Task: estimate the scalar-relativistic r2SCAN result for an isolated Br⁰–Ba⁰ atom pair (pair potential normalized to the Coulomb repulsion of the bare nuclei, lowest electronic state obtained) (remark: not checked against measurements).
Answer: Coulomb screening function at an internuclear distance of 1.3 Å 0.00371, Coulomb screening function at an internuclear distance of 1.4 Å 0.00279, Coulomb screening function at an internuclear distance of 1.5 Å 0.00207, Coulomb screening function at an internuclear distance of 1.6 Å 0.00150, Coulomb screening function at an internuclear distance of 1.8 Å 0.000698 and Coulomb screening function at an internuclear distance of 2 Å 0.000203

Task: estimate the scalar-relativistic r2SCAN result for an isolated pair of neutral Rh and Pt atoms (lowest electronic state found, the interaction energy over the bare nuclei's repulsion) (remark: not checked against measurements).
Answer: Coulomb screening function at an internuclear distance of 0.4 Å 0.0625, Coulomb screening function at an internuclear distance of 0.45 Å 0.0487, Coulomb screening function at an internuclear distance of 0.5 Å 0.0385, Coulomb screening function at an internuclear distance of 0.6 Å 0.0252, Coulomb screening function at an internuclear distance of 0.7 Å 0.0169 and Coulomb screening function at an internuclear distance of 0.8 Å 0.0112

Task: estimate the scalar-relativistic r2SCAN result for an isolated Si⁰–Zr⁰ atom pair (pair potential normalized to the Coulomb repulsion of the bare nuclei, lowest electronic state obtained) (remark: not checked against measurements; r2SCAN's free Zr atom has a configuration that isn't the lowest in CCSD(T)).
Answer: Coulomb screening function at an internuclear distance of 0.9 Å 0.0186, Coulomb screening function at an internuclear distance of 1 Å 0.0136, Coulomb screening function at an internuclear distance of 1.1 Å 0.00973, Coulomb screening function at an internuclear distance of 1.2 Å 0.00682, Coulomb screening function at an internuclear distance of 1.3 Å 0.00469 and Coulomb screening function at an internuclear distance of 1.4 Å 0.00317

Task: estimate the scalar-relativistic r2SCAN result for an isolated N⁰–Ir⁰ atom pair (pair potential normalized to the Coulomb repulsion of the bare nuclei, lowest electronic state obtained) (remark: not checked against measurements; lacks spin-orbit coupling, which matters here).
Answer: Coulomb screening function at an internuclear distance of 0.8 Å 0.0139, Coulomb screening function at an internuclear distance of 0.9 Å 0.00851, Coulomb screening function at an internuclear distance of 1 Å 0.00497, Coulomb screening function at an internuclear distance of 1.1 Å 0.00260, Coulomb screening function at an internuclear distance of 1.2 Å 0.00100 and Coulomb screening function at an internuclear distance of 1.3 Å -3.69e-05

Task: estimate the scalar-relativistic r2SCAN result for an isolated Cl⁰–Ca⁰ atom pair (pair potential normalized to the Coulomb repulsion of the bare nuclei, lowest electronic state obtained) (remark: not checked against measurements).
Answer: Coulomb screening function at an internuclear distance of 0.15 Å 0.360, Coulomb screening function at an internuclear distance of 0.2 Å 0.275, Coulomb screening function at an internuclear distance of 0.25 Å 0.220, Coulomb screening function at an internuclear distance of 0.3 Å 0.180, Coulomb screening function at an internuclear distance of 0.35 Å 0.144 and Coulomb screening function at an internuclear distance of 0.4 Å 0.117

Q: What does scalar-relativistic r2SCAN give for an isolated Ar⁰–Rh⁰ atom pair (pair potential normalized to the Coulomb repulsion of the bare nuclei, lowest electronic state obtained) (remark: not checked against measurements)?
A: The Coulomb screening function at an internuclear distance of 1.2 Å is 0.00477, the Coulomb screening function at an internuclear distance of 1.3 Å is 0.00338, the Coulomb screening function at an internuclear distance of 1.4 Å is 0.00238, the Coulomb screening function at an internuclear distance of 1.5 Å is 0.00167, the Coulomb screening function at an internuclear distance of 1.6 Å is 0.00115 and the Coulomb screening function at an internuclear distance of 1.8 Å is 0.000495.

Task: estimate the scalar-relativistic r2SCAN result for an isolated Be⁰–Ru⁰ atom pair (pair potential normalized to the Coulomb repulsion of the bare nuclei, lowest electronic state obtained) (remark: not checked against measurements).
Answer: Coulomb screening function at an internuclear distance of 1.5 Å 0.000256, Coulomb screening function at an internuclear distance of 1.6 Å -0.000494 and Coulomb screening function at an internuclear distance of 1.8 Å -0.00133

Q: What does scalar-relativistic r2SCAN give for an isolated pair of neutral He and Be atoms (lowest electronic state found, the interaction energy over the bare nuclei's repulsion) (remark: not checked against measurements)?
A: The Coulomb screening function at an internuclear distance of 2 Å is 0.00973, the Coulomb screening function at an internuclear distance of 2.2 Å is 0.00692, the Coulomb screening function at an internuclear distance of 2.4 Å is 0.00478, the Coulomb screening function at an internuclear distance of 2.6 Å is 0.00324, the Coulomb screening function at an internuclear distance of 2.8 Å is 0.00217 and the Coulomb screening function at an internuclear distance of 3 Å is 0.00145.

Task: estimate the scalar-relativistic r2SCAN result for an isolated Mg⁰–Os⁰ atom pair (pair potential normalized to the Coulomb repulsion of the bare nuclei, lowest electronic state obtained) (remark: not checked against measurements; lacks spin-orbit coupling, which matters here).
Answer: Coulomb screening function at an internuclear distance of 1.5 Å 0.00142, Coulomb screening function at an internuclear distance of 1.6 Å 0.000983, Coulomb screening function at an internuclear distance of 1.8 Å 0.000427, Coulomb screening function at an internuclear distance of 2 Å 5.6e-05, Coulomb screening function at an internuclear distance of 2.2 Å -0.000148 and Coulomb screening function at an internuclear distance of 2.4 Å -0.000241

Q: What does scalar-relativistic r2SCAN give for an isolated V⁰–Tc⁰ atom pair (pair potential normalized to the Coulomb repulsion of the bare nuclei, lowest electronic state obtained) (remark: not checked against measurements; r2SCAN's free V atom has a configuration that isn't the lowest in CCSD(T); r2SCAN's free Tc atom has a configuration that isn't the lowest in CCSD(T))?
A: The Coulomb screening function at an internuclear distance of 0.9 Å is 0.0104, the Coulomb screening function at an internuclear distance of 1 Å is 0.00656, the Coulomb screening function at an internuclear distance of 1.1 Å is 0.00406, the Coulomb screening function at an internuclear distance of 1.2 Å is 0.00235, the Coulomb screening function at an internuclear distance of 1.3 Å is 0.00120 and the Coulomb screening function at an internuclear distance of 1.4 Å is 0.000444.

Q: What does scalar-relativistic r2SCAN give for an isolated pair of neutral Cd atoms (lowest electronic state found, the interaction energy over the bare nuclei's repulsion) (remark: not checked against measurements)?
A: The Coulomb screening function at an internuclear distance of 0.8 Å is 0.0155, the Coulomb screening function at an internuclear distance of 0.9 Å is 0.0110, the Coulomb screening function at an internuclear distance of 1 Å is 0.00795, the Coulomb screening function at an internuclear distance of 1.1 Å is 0.00576, the Coulomb screening function at an internuclear distance of 1.2 Å is 0.00417 and the Coulomb screening function at an internuclear distance of 1.3 Å is 0.00299.

Task: estimate the scalar-relativistic r2SCAN result for an isolated pair of neutral Cu and I atoms (lowest electronic state found, the interaction energy over the bare nuclei's repulsion) (remark: not checked against measurements).
Answer: Coulomb screening function at an internuclear distance of 0.3 Å 0.127, Coulomb screening function at an internuclear distance of 0.35 Å 0.0994, Coulomb screening function at an internuclear distance of 0.4 Å 0.0799, Coulomb screening function at an internuclear distance of 0.45 Å 0.0638, Coulomb screening function at an internuclear distance of 0.5 Å 0.0505 and Coulomb screening function at an internuclear distance of 0.6 Å 0.0330

Q: What does scalar-relativistic r2SCAN give for an isolated pair of neutral Ge and Cd atoms (lowest electronic state found, the interaction energy over the bare nuclei's repulsion) (remark: not checked against measurements; the basis may hold a barely bound electron too tightly)?
A: The Coulomb screening function at an internuclear distance of 0.35 Å is 0.100.

Q: What does scalar-relativistic r2SCAN give for an isolated Fe⁰–Re⁰ atom pair (pair potential normalized to the Coulomb repulsion of the bare nuclei, lowest electronic state obtained) (remark: not checked against measurements; lacks spin-orbit coupling, which matters here)?
A: The Coulomb screening function at an internuclear distance of 1 Å is 0.00457, the Coulomb screening function at an internuclear distance of 1.1 Å is 0.00291, the Coulomb screening function at an internuclear distance of 1.2 Å is 0.00180, the Coulomb screening function at an internuclear distance of 1.3 Å is 0.00107, the Coulomb screening function at an internuclear distance of 1.4 Å is 0.000594 and the Coulomb screening function at an internuclear distance of 1.5 Å is 0.000299.

Task: estimate the scalar-relativistic r2SCAN result for an isolated pair of neutral Ge and Sr atoms (lowest electronic state found, the interaction energy over the bare nuclei's repulsion) (remark: not checked against measurements).
Answer: Coulomb screening function at an internuclear distance of 1.3 Å 0.00328, Coulomb screening function at an internuclear distance of 1.4 Å 0.00237, Coulomb screening function at an internuclear distance of 1.5 Å 0.00171, Coulomb screening function at an internuclear distance of 1.6 Å 0.00122, Coulomb screening function at an internuclear distance of 1.8 Å 0.000610 and Coulomb screening function at an internuclear distance of 2 Å 0.000284

Q: What does scalar-relativistic r2SCAN give for an isolated H⁰–Ni⁰ atom pair (pair potential normalized to the Coulomb repulsion of the bare nuclei, lowest electronic state obtained) (remark: not checked against measurements)?
A: The Coulomb screening function at an internuclear distance of 0.6 Å is 0.0449, the Coulomb screening function at an internuclear distance of 0.7 Å is 0.0278, the Coulomb screening function at an internuclear distance of 0.8 Å is 0.0159, the Coulomb screening function at an internuclear distance of 0.9 Å is 0.00725, the Coulomb screening function at an internuclear distance of 1 Å is 0.000951 and the Coulomb screening function at an internuclear distance of 1.1 Å is -0.00358.